{"formula": "GePZr4", "sg": "#124", "xc": "DFT-r2SCAN", "C_abs/V of a small sphere in water (400–700 nm) [μm²/μm³]": 14, "C_abs/V of a small sphere in water (700–1350 nm) [μm²/μm³]": 4.3}
{"formula": "Hf3RuN", "sg": "Cmcm", "xc": "DFT-r2SCAN", "C_abs/V of a small sphere in water (400–700 nm) [μm²/μm³]": 14, "C_abs/V of a small sphere in water (700–1350 nm) [μm²/μm³]": 5.2}
{"formula": "LaNiAl6", "sg": "P4/mmm", "xc": "DFT-r2SCAN", "C_abs/V of a small sphere in water (400–700 nm) [μm²/μm³]": 11, "C_abs/V of a small sphere in water (700–1350 nm) [μm²/μm³]": 4.7}
{"formula": "AuPd3Sn6", "sg": "#166", "xc": "DFT-r2SCAN", "C_abs/V of a small sphere in water (400–700 nm) [μm²/μm³]": 13, "C_abs/V of a small sphere in water (700–1350 nm) [μm²/μm³]": 3.9}